| Crystal | Space group | System | Method | Remark | Result |
|---|---|---|---|---|---|
| Ni2In-type CoGeMn | - | Bi substitutional on Mn (Bi_Mn), 1 in 12 | PBEsol | doubtful: it relaxed to a cell whose proportions differ from the given one's by over 8% | substitution energy 3.75 eV |
| (100) PdSi2Zr2 surface | Immm, No. 71 | 3.8 Å film | LDA | - | theoretical band gap 0.00 eV |
| (100) Al2Au2Zr surface | P4/nmm, No. 129 | 4.1 Å film | HSE06 | doubtful: it includes the strain energy of another functional's geometry | surface energy 1.31 J/m2 |
| (11-20) Al4AsGaSb4 surface | R3m, No. 160 | 6.4 Å film | HSE06 | doubtful: it includes the strain energy of another functional's geometry | surface energy 0.63 J/m2 |